DFT results

formula  space group  system  method  remark  result  observed
wurtzite CdTe  -  -  r²SCAN+rVV10  -  average electron effective mass 0.10 mₑ  CdTe (zincblende, F-43m): electron mass = 0.1 m_e
Au1 Bi2  No. 205  -  r²SCAN+rVV10  -  net spin moment 0.0 Bohr magnetons per atom  -
AgPS  Pnma  interstitial C  the study of a defect in HSE06 (in r²SCAN's lattice)  -  HSE06 defect acceptor level above the VBM 0.37 eV; distance of the deepest charge transition level from the closer band edge, calculated with HSE06 0.37 eV  -
As1 Se4 Te1  No. 12  (100) slab  r²SCAN+D4  -  E_surf 0.2 J/m2  -
In1 S1 Sc3  No. 62  (201) slab  r²SCAN+rVV10  -  E_surf 1.2 J/m2  -
As1 Ga1  -  Li_Ga  a hydrogen-like model (on r²SCAN's band mass)  a hydrogen-like estimate  acceptor level above the VBM 0.03 eV; deepest defect transition level, from the nearer of the VBM and CBM 0.12 eV  -
Mg1 O4 Sn1 Zn1  No. 91  (103) slab  DFT (r2SCAN)  may be polar  E_surf 1.6 J/m2  -
S3 Se3 Zr2  No. 6  -  r²SCAN+D4  -  shear modulus G 19 GPa; Young's modulus 48 GPa  -
Ag1 Os1 Pr4  No. 216  -  r²SCAN+rVV10  -  cell volume per atom 28 A^3/atom  -
CdIn4Sb4S  R3m  -  the study of doping limits (r²SCAN+rVV10, against HSE06's band edges)  -  n-type doping limit below the conduction band minimum -0.171 eV; p-type doping limit relative to the valence band maximum -0.33 eV  -
perovskite CdHfO₃  -  metal: Li, role: cathode  DFT (r2SCAN)  -  V_avg (vs. Li, lower cutoff 1.5 V) 2.07 V; gravimetric Li capacity (1.5 V lower cut-off) 158 mAh/g; volume expansion on discharge to 1.5 V vs. Li metal 31 %  -
Fe2 Ga3 Mn1  No. 65  (100) slab  DFT (r2SCAN)  -  E_surf 1.5 J/m2  -
V₄AlC₃ MAX phase  -  dilute S impurity  DFT (r2SCAN)  -  heat of solution of sulfur on the carbon sublattice 1.08 eV; solution energy of S on the C site at saturation 3.31 eV; S_C defect relaxation volume ΔV_rel 10.5 Å³  -
Al2 Ge1 Te1  No. 122  -  hybrid DFT (HSE06)  -  computed smallest direct band-gap energy Eg,dir 1.64 eV; mass per unit volume 3.94 g/cm3; energy relative to competing phases -1 meV per atom  -
HfRh3B  Pm-3m  (210) surface  r²SCAN+rVV10  -  E_surf 2.7 J/m2  -
Cr1 Sn15 Te16  No. 229  -  r²SCAN+rVV10  -  net spin moment 0.1 Bohr magnetons per atom  -
As1 Cu3 S2 Se2  No. 5  -  hybrid DFT (HSE06)  -  computed smallest direct band-gap energy Eg,dir 0.41 eV; computed band gap including spin-orbit coupling 0.27 eV  -
N4 Y1 Zr3  No. 221  (100) slab  DFT (r2SCAN)  on the ZrN side of (100), O next to Zr, H to N  DFT-r2SCAN energy of side-by-side H₂O dissociation products -1.21 eV  -
C4 Sc5 Zr1  No. 12  -  DFT (r2SCAN)  -  cell volume per atom 16 A^3/atom  -
Al3 Pr4 Si1  No. 25  -  DFT (r2SCAN)  -  E_f -0.5 eV per atom  -
Cu2 Pd1 Ti2  No. 71  spin-unpolarized  DFT (r2SCAN)  -  cell volume per atom 14 A^3/atom  -
Cd5 S1 Te4  No. 44  -  r²SCAN+rVV10  -  cell volume per atom 32 A^3/atom  -
Cd5 Se1 Te4  No. 82  -  r²SCAN+rVV10  -  E_f -0.6 eV per atom  -
Al2 O5 Sr2  No. 46  -  hybrid DFT (HSE06)  -  cell volume per atom 12 A^3/atom  -
CuSn12Si16P3  P1  -  DFT (r2SCAN)  -  computed electronic band gap 0.0 eV  -
BaTeS3  Pnma  (111) surface  r²SCAN+rVV10  -  E_surf 0.4 J/m2  -
Al4 La1 Pt1  No. 63  -  DFT (r2SCAN)  -  bulk modulus 91 GPa  -
quadruple perovskite SrCu₃Sn₄O₁₂  -  -  hybrid DFT (HSE06)  the magnetic order is undecided  maximum local magnetic moment 0.75 μ_B; Js 0.15 T; ferromagnetic stabilization energy relative to the lowest competing magnetic order 0.0 meV per magnetic atom  -
Nb2 O7 Sr3  No. 139  -  DFT (r2SCAN)  -  net spin moment 0.0 Bohr magnetons per atom  -
Ge2 Te3  No. 162  (101̄3) slab  r²SCAN+D4  -  WF 4.9 eV  -
In1 P1 S1 Zn1  No. 160  gap: HSE06, wavelength: 589, thickness: 500  r²SCAN with independent particles and HSE06's gap  -  polarization anisotropy of the absorption onset 0.41 eV; optical absorption coefficient α at 589 nm 1.50 per μm; maximum theoretical power conversion efficiency (PCE) of a solar absorber layer 500 nm thick 23.3 %; electronic contribution to the relative permittivity at the independent-particle level 6.95  -
K2 P2 Sn1  No. 72  -  G0W0@r²SCAN  -  computed difference between the direct and fundamental G0W0 band gaps without excitonic effects 0.14 eV  -